Simulation summary

TASK run on K2ZnO2 (space group Ibam, No. 72) finished: calculated smallest direct gap = 4.252 eV